Computed values

PBE predicts that Ga2BiCl in P-6m2 (on the lattice of Ga2SbCl) has a density of states within about 0.2 eV of the Fermi energy of 0.298 states/eV per atom.

r2SCAN gives L12 Pt3Fe (remark: not the ground state) a density of states within about 0.2 eV of the Fermi energy of 0.764 states/eV per atom, a mean Fermi velocity ⟨vF⟩ of 4.085 10⁵ m/s, a spin polarization near EF of -22.13 % and a maximum local spin moment of 3.523 μB. As measured, Pt3Fe (Pm-3m) has an ordered moment of 3.3 μB (Cu3Au type, for Fe, 0 K, saturation moment).